perovskite KNiF3 (Pm-3m); r2SCAN meta-GGA (remark: doubtful); hole eff. mass (directional harmonic avg.): 8.232 m₀
monoclinic ordered Hf0.25Zr0.75O2 (C2/m); revTPSS; hole eff. mass (directional harmonic avg.): 1.915 m₀
monoclinic GaAsAl4N2P4 (Cm); SCAN+rVV10; hole eff. mass (directional harmonic avg.): 1.046 m₀
triclinic C18H12As4 (P-1); r²SCAN+D4+SOC (remark: doubtful: the cells may differ in a second way, such as a distortion that only some of them made, so their differences needn't come from the stated change); hole eff. mass (directional harmonic avg.): 0.781 m₀
rhombohedral Na2LiAu3C6 (R32); DFT-LDA; hole eff. mass (directional harmonic avg.): 0.903 m₀
BaTiS4 (C2/c), -2% biaxial strain in the (100) plane; DFT (PBEsol); hole eff. mass (directional harmonic avg.): 0.984 m₀; strain energy Es: 5.366 meV atom⁻¹; mean in-plane stress σ∥ (positive = tensile): -1.569 GPa
trigonal Mg6S2SeTe3 (P3m1); DFT (PBEsol); hole eff. mass (directional harmonic avg.): 0.501 m₀
GeBi2Te4 (R-3m), -3.6% uniaxial strain along [11-20]; TASK (remark: doubtful); hole eff. mass (directional harmonic avg.): 0.190 m₀
rhombohedral Lu6MoO12, -1% uniaxial strain along [0001]; r2SCAN meta-GGA (remark: doubtful); hole eff. mass (directional harmonic avg.): 2.121 m₀
tetragonal ordered Mg0.4Hg0.2Zn0.4Se (I-4m2); r²SCAN-L; hole eff. mass (directional harmonic avg.): 0.415 m₀
monoclinic Ag2ZnSiS2Se2 (C2); r2SCAN meta-GGA; hole eff. mass (directional harmonic avg.): 1.032 m₀
tetragonal KSrAs (P4/nmm), on the lattice of KSrSb; LAK; hole eff. mass (directional harmonic avg.): 1.243 m₀; median of the optical transition energies: 3.388 eV
rhombohedral ordered Mg0.8Zn0.2Se0.2Te0.8 (R3m); r2SCAN meta-GGA; hole eff. mass (directional harmonic avg.): 0.420 m₀
monoclinic PbBeSSe (Cm); DFT (PBEsol); hole eff. mass (directional harmonic avg.): 0.565 m₀
CsZnCoH6 (P312); DFT (PBEsol) (remark: doubtful); hole eff. mass (directional harmonic avg.): 2.619 m₀
triclinic C8H5ClN4 (P-1), at 1.5 GPa; r²SCAN+D3(BJ)-ATM; hole eff. mass (directional harmonic avg.): 2.021 m₀
triclinic C32H34N2O2S2 (P-1), at 1.5 GPa; mTASK (remark: doubtful); hole eff. mass (directional harmonic avg.): 6.823 m₀
triclinic C11H8BrN3O (P-1), at 4 GPa; r²SCAN+rVV10; hole eff. mass (directional harmonic avg.): 1.757 m₀
KTlI2 (R-3m), at 8 GPa; DFT (PBEsol); hole eff. mass (directional harmonic avg.): 0.482 m₀
HgTlN3O6 (R3); DFT (PBEsol); hole eff. mass (directional harmonic avg.): 1.430 m₀
chalcopyrite AgAlS2 (I-42d), +4.5% shear strain between [110] and [001]; vdW-DF2; hole eff. mass (directional harmonic avg.): 1.428 m₀; strain energy Es: 3.657 meV atom⁻¹; τ: 1.141 GPa
monoclinic Rb2LaSbTe3S (Pm); rVV10 (remark: doubtful); hole eff. mass (directional harmonic avg.): 0.762 m₀
In5AlP4As2 (P3m1); r2SCAN meta-GGA; hole eff. mass (directional harmonic avg.): 0.175 m₀
C26H18Se2 (P-1), at 1 GPa; r²SCAN+D3(BJ) (remark: doubtful: two programs disagree under rVV10); hole eff. mass (directional harmonic avg.): 3.196 m₀
rhombohedral SrPbCl6 (R-3m); DFT (PBEsol); hole eff. mass (directional harmonic avg.): 3.071 m₀
tetragonal BaMoO4 (I41/a), at 16 GPa; r2SCAN meta-GGA (remark: doubtful); hole eff. mass (directional harmonic avg.): 2.656 m₀
cubic perovskite PbSnO3; r²SCAN+rVV10 (remark: doubtful); hole eff. mass (directional harmonic avg.): 1.416 m₀
monoclinic Sr2YBiO2Te3 (Cm); DFT (PBEsol); hole eff. mass (directional harmonic avg.): 0.534 m₀
trigonal TiGe2O6 (P-31m), on the lattice of ZrGe2O6; TPSS (remark: doubtful); hole eff. mass (directional harmonic avg.): 1.462 m₀
tetragonal Ga2Al4P3Sb3 (P-4m2), -1.2% biaxial strain in the (001) plane; r2SCAN meta-GGA; hole eff. mass (directional harmonic avg.): 0.216 m₀; strain energy Es: 2.584 meV atom⁻¹; mean in-plane stress σ∥ (positive = tensile): -1.399 GPa
triclinic C7H9NO2Se (P1), on the lattice of C7H9NO2S; rVV10 (remark: doubtful: the cell isn't fully relaxed); hole eff. mass (directional harmonic avg.): 3.325 m₀
HP2-SiS2; r2SCAN meta-GGA (remark: doubtful); hole eff. mass (directional harmonic avg.): 1.840 m₀